Calculated properties

| compound | space group | case | method | result |
|---|---|---|---|---|
| hexagonal NbB2 | - | - | DFT-PBEsol | DOS near EF (about ±0.2 eV) 0.334 states/eV per atom; ⟨vF⟩ 8.329 10⁵ m/s |
| L1₁-ordered PtCu | - | - | DFT-PBEsol | DOS near EF (about ±0.2 eV) 0.426 states/eV per atom; ⟨vF⟩ 7.407 10⁵ m/s; direction-averaged Drude plasma frequency 7.002 eV; intraband plasma energy for polarisation parallel to the basal plane 7.829 eV; ħω_p,c 4.952 eV; direction-averaged ρλ 8.257 10⁻¹⁶ Ω m² |
| Mg2Pd | P-3m1 | - | DFT-r2SCAN | DOS near EF (about ±0.2 eV) 0.341 states/eV per atom; direction-averaged Drude plasma frequency 7.392 eV; intraband plasma energy for polarisation parallel to the basal plane 7.482 eV; ħω_p,c 7.209 eV; direction-averaged ρλ 9.616 10⁻¹⁶ Ω m²; bulk resistivity × MFP, basal plane 9.385 10⁻¹⁶ Ω m² |
| N4 Zn1 Zr3 | I4/mmm, No. 139 | - | DFT-HSE06 | DOS near EF (about ±0.2 eV) 0.205 states/eV per atom |
| Sc4PdHg | P4/mmm | - | DFT-HSE06 | DOS near EF (about ±0.2 eV) 0.872 states/eV per atom |
| C1 In1 Mo1 Ti1 | P6_3mc, No. 186 | - | DFT-r2SCAN | DOS near EF (about ±0.2 eV) 0.391 states/eV per atom |
| Al3 Ni1 Ru2 | P-3m1, No. 164 | - | DFT-r2SCAN | DOS near EF (about ±0.2 eV) 0.218 states/eV per atom |
| Ru3AlNi2 | P3m1 | - | LDA (VWN) | DOS near EF (about ±0.2 eV) 0.823 states/eV per atom |
| Cu1 In1 La1 Pd1 | R3m, No. 160 | on the lattice of LaPtPdIn | LAK | DOS near EF (about ±0.2 eV) 0.703 states/eV per atom; ⟨vF⟩ 4.335 10⁵ m/s |
| TiAg3S4 | P-43m | - | DFT-HSE06 | DOS near EF (about ±0.2 eV) 0.443 states/eV per atom |
| Al3 Ru4 W1 | I4/mmm, No. 139 | -0.75% uniaxial strain along [100] | rev-vdW-DF2 | DOS near EF (about ±0.2 eV) 0.329 states/eV per atom |
| Nb3 Ni1 | Pm-3n, No. 223 | - | DFT-PBEsol | DOS near EF (about ±0.2 eV) 1.141 states/eV per atom; Voigt–Reuss–Hill shear modulus 84.69 GPa; Young's modulus (Voigt–Reuss–Hill average) 222.3 GPa; stiffness matrix element C11 373.5 GPa; stiffness matrix element C12 109.5 GPa; stiffness matrix element C44 62.45 GPa |